Ba$_2$AlUS$_6$ [Fm-3m, cubic] / r2SCAN / Ba 5p PDOS per atom integrated over occupied states 6.0 / band center ε_5p − E$_{VBM}$ of occupied Ba states -12.80 eV / Al 3p PDOS per atom integrated over occupied states 1.8 / U 6d PDOS per atom integrated over occupied states 2.9 / U 5f PDOS per atom integrated over occupied states 2.9 / band center ε_5f − E$_{VBM}$ of occupied U states -1.19 eV
NiAl2O4 [Imma] / r2SCAN+U / Ni 3d PDOS per atom integrated over occupied states 8.2 / band center ε_3d − E$_{VBM}$ of occupied Ni states -2.59 eV / Al 3p PDOS per atom integrated over occupied states 0.7 / band center ε_3p − E$_{VBM}$ of occupied Al states -5.15 eV / O 2p PDOS per atom integrated over occupied states 5.2 / band center ε_2p − E$_{VBM}$ of occupied O states -3.92 eV
HgInF [P4/nmm, tetragonal] / r2SCAN / Hg 5d PDOS per atom integrated over occupied states 10 / barycentre of the filled part of the Hg 5d band referenced to the Fermi energy -7.03 eV / In 5s PDOS per atom integrated over occupied states 1.6 / barycentre of the filled part of the In 5s band referenced to the Fermi energy -3.71 eV / In 5p PDOS per atom integrated over occupied states 1.1 / barycentre of the filled part of the In 5p band referenced to the Fermi energy -4.75 eV
K2Mn(PO4)2 [P-3] / r2SCAN+U / K 3p PDOS per atom integrated over occupied states 6.0 / band center ε_3p − E$_{VBM}$ of occupied K states -11.09 eV / Mn 3d PDOS per atom integrated over occupied states 4.7 / band center ε_3d − E$_{VBM}$ of occupied Mn states -4.02 eV / P 3p PDOS per atom integrated over occupied states 1.0 / band center ε_3p − E$_{VBM}$ of occupied P states -4.73 eV
Rh$_4$Ir [I4/m, tetragonal] / r2SCAN / Rh 4d PDOS per atom integrated over occupied states 8.1 / barycentre of the filled part of the Rh 4d band referenced to the Fermi energy -3.21 eV / Ir 5d PDOS per atom integrated over occupied states 7.8 / barycentre of the filled part of the Ir 5d band referenced to the Fermi energy -3.67 eV
Sc$_4$Ti$_2$Ga$_3$N$_3$ [C2/c, monoclinic] / r2SCAN / Sc 3d PDOS per atom integrated over occupied states 1.7 / barycentre of the filled part of the Sc 3d band referenced to the Fermi energy -2.50 eV / Ti 3d PDOS per atom integrated over occupied states 2.6 / barycentre of the filled part of the Ti 3d band referenced to the Fermi energy -2.35 eV / Ga 4s PDOS per atom integrated over occupied states 1.2 / barycentre of the filled part of the Ga 4s band referenced to the Fermi energy -6.06 eV
Ba$_2$Co$_2$P$_2$N [C2/m, monoclinic] / r2SCAN / Ba 5p PDOS per atom integrated over occupied states 6.0 / barycentre of the filled part of the Ba 5p band referenced to the Fermi energy -13.51 eV / Co 3d PDOS per atom integrated over occupied states 7.7 / barycentre of the filled part of the Co 3d band referenced to the Fermi energy -2.62 eV / P 3p PDOS per atom integrated over occupied states 4.2 / barycentre of the filled part of the P 3p band referenced to the Fermi energy -3.35 eV
ScIn$_2$NpO$_8$ [Cmmm, orthorhombic] / r2SCAN / Np 6d PDOS per atom integrated over occupied states 1.7 / band center ε_6d − E$_{VBM}$ of occupied Np states -3.93 eV / Np 5f PDOS per atom integrated over occupied states 3.5 / band center ε_5f − E$_{VBM}$ of occupied Np states -2.56 eV / O 2p PDOS per atom integrated over occupied states 4.7 / band center ε_2p − E$_{VBM}$ of occupied O states -2.37 eV
C$_{16}$H$_{16}$Se$_2$ [P2$_1$/c, monoclinic] / r2SCAN+rVV10 / C 2p PDOS per atom integrated over occupied states 3.1 / H 1s PDOS per atom integrated over occupied states 0.7 / band center ε_1s − E$_{VBM}$ of occupied H states -5.83 eV / Se 4p PDOS per atom integrated over occupied states 4.1 / band center ε_4p − E$_{VBM}$ of occupied Se states -2.02 eV
Ba$_2$Au$_3$Ga$_4$Si [P-4m2, tetragonal] / r2SCAN / Ga 4p PDOS per atom integrated over occupied states 2.4 / barycentre of the filled part of the Ga 4p band referenced to the Fermi energy -3.01 eV / Si 3p PDOS per atom integrated over occupied states 2.9 / barycentre of the filled part of the Si 3p band referenced to the Fermi energy -3.20 eV
ordered Cd$_{0.5}$Zn$_{0.5}$O [P3m1, trigonal] / r2SCAN / Cd 4d PDOS per atom integrated over occupied states 9.9 / band center ε_4d − E$_{VBM}$ of occupied Cd states -6.72 eV / Zn 3d PDOS per atom integrated over occupied states 9.9 / band center ε_3d − E$_{VBM}$ of occupied Zn states -4.61 eV / O 2p PDOS per atom integrated over occupied states 5.4 / band center ε_2p − E$_{VBM}$ of occupied O states -2.47 eV
MgPdZn2 [Pmmn] / r2SCAN / Pd 4d PDOS per atom integrated over occupied states 9.6 / barycentre of the filled part of the Pd 4d band referenced to the Fermi energy -3.44 eV / Zn 3d PDOS per atom integrated over occupied states 10 / barycentre of the filled part of the Zn 3d band referenced to the Fermi energy -7.64 eV
TlTe$_2$S$_4$ [C2, monoclinic] / r2SCAN+rVV10 / Tl 6s PDOS per atom integrated over occupied states 1.9 / band center ε_6s − E$_{VBM}$ of occupied Tl states -4.26 eV / Tl 6p PDOS per atom integrated over occupied states 1.0 / Te 5s PDOS per atom integrated over occupied states 1.9 / band center ε_5s − E$_{VBM}$ of occupied Te states -11.46 eV / Te 5p PDOS per atom integrated over occupied states 3.2
SrPtSn4 [Cmcm] / r2SCAN / Pt 5d PDOS per atom integrated over occupied states 9.1 / barycentre of the filled part of the Pt 5d band referenced to the Fermi energy -3.99 eV / Sn 5s PDOS per atom integrated over occupied states 1.6 / barycentre of the filled part of the Sn 5s band referenced to the Fermi energy -7.23 eV / Sn 5p PDOS per atom integrated over occupied states 2.7 / barycentre of the filled part of the Sn 5p band referenced to the Fermi energy -3.27 eV
hafnium zirconium gold nitride HfZr2AuN [P4/mmm] / r2SCAN / N 2p PDOS per atom integrated over occupied states 4.1 / barycentre of the filled part of the N 2p band referenced to the Fermi energy -5.47 eV
Ca$_4$AuSn$_3$ [Pmm2, orthorhombic] / r2SCAN / Au 5d PDOS per atom integrated over occupied states 9.8 / barycentre of the filled part of the Au 5d band referenced to the Fermi energy -4.51 eV / Sn 5s PDOS per atom integrated over occupied states 1.6 / barycentre of the filled part of the Sn 5s band referenced to the Fermi energy -7.30 eV / Sn 5p PDOS per atom integrated over occupied states 3.7 / barycentre of the filled part of the Sn 5p band referenced to the Fermi energy -2.07 eV
LaYPt$_4$Ge$_4$ [P4mm, tetragonal] / r2SCAN / Pt 5d PDOS per atom integrated over occupied states 8.9 / barycentre of the filled part of the Pt 5d band referenced to the Fermi energy -4.03 eV / Ge 4s PDOS per atom integrated over occupied states 1.4 / barycentre of the filled part of the Ge 4s band referenced to the Fermi energy -9.42 eV / Ge 4p PDOS per atom integrated over occupied states 2.8 / barycentre of the filled part of the Ge 4p band referenced to the Fermi energy -4.01 eV
Zn$_{11}$Sn [I4$_1$/amd, tetragonal] / r2SCAN / Zn 3d PDOS per atom integrated over occupied states 10 / barycentre of the filled part of the Zn 3d band referenced to the Fermi energy -7.91 eV / Sn 5s PDOS per atom integrated over occupied states 2.0 / barycentre of the filled part of the Sn 5s band referenced to the Fermi energy -7.04 eV / Sn 5p PDOS per atom integrated over occupied states 3.1 / barycentre of the filled part of the Sn 5p band referenced to the Fermi energy -3.66 eV
BaPt$_2$Zn$_9$ [I4$_1$/amd, tetragonal] / r2SCAN / Ba 5p PDOS per atom integrated over occupied states 6.0 / barycentre of the filled part of the Ba 5p band referenced to the Fermi energy -13.47 eV / Pt 5d PDOS per atom integrated over occupied states 9.4 / barycentre of the filled part of the Pt 5d band referenced to the Fermi energy -3.49 eV / Zn 3d PDOS per atom integrated over occupied states 10 / barycentre of the filled part of the Zn 3d band referenced to the Fermi energy -7.47 eV
Sr$_2$AgSn [P4/mmm, tetragonal] / r2SCAN / Ag 4d PDOS per atom integrated over occupied states 9.9 / barycentre of the filled part of the Ag 4d band referenced to the Fermi energy -4.62 eV / Sn 5s PDOS per atom integrated over occupied states 1.7 / barycentre of the filled part of the Sn 5s band referenced to the Fermi energy -6.85 eV / Sn 5p PDOS per atom integrated over occupied states 3.9 / barycentre of the filled part of the Sn 5p band referenced to the Fermi energy -1.34 eV
Fe$_2$Pd$_6$Ga [Fmmm, orthorhombic] / r2SCAN / Ga 4p PDOS per atom integrated over occupied states 2.3 / barycentre of the filled part of the Ga 4p band referenced to the Fermi energy -4.19 eV
C$_{15}$H$_{16}$O$_4$ [P2$_1$, monoclinic] / r2SCAN+rVV10 / C 2p PDOS per atom integrated over occupied states 2.7 / band center ε_2p − E$_{VBM}$ of occupied C states -4.90 eV / H 1s PDOS per atom integrated over occupied states 0.7 / band center ε_1s − E$_{VBM}$ of occupied H states -5.53 eV / O 2p PDOS per atom integrated over occupied states 4.5 / band center ε_2p − E$_{VBM}$ of occupied O states -4.20 eV
Hg$_2$SBrCl [C2/m, monoclinic] / r2SCAN+rVV10 / Hg 5d PDOS per atom integrated over occupied states 9.9 / band center ε_5d − E$_{VBM}$ of occupied Hg states -5.83 eV / S 3p PDOS per atom integrated over occupied states 4.8 / band center ε_3p − E$_{VBM}$ of occupied S states -2.11 eV / Br 4p PDOS per atom integrated over occupied states 5.5 / band center ε_4p − E$_{VBM}$ of occupied Br states -1.69 eV
AlI$_2$Cl [Cm, monoclinic] / r2SCAN+rVV10 / Al 3p PDOS per atom integrated over occupied states 1.6 / I 5p PDOS per atom integrated over occupied states 5.2 / band center ε_5p − E$_{VBM}$ of occupied I states -2.11 eV / Cl 3p PDOS per atom integrated over occupied states 5.5 / band center ε_3p − E$_{VBM}$ of occupied Cl states -2.90 eV